Calculated properties

Cu4Dy3Si4 (Immm, No. 71) was studied in r²SCAN, where its bulk elastic modulus equals 116 GPa.
Within r²SCAN+U, Ce2Te4O11 (C2/c, No. 15) is found to have a bulk elastic modulus of 50 GPa.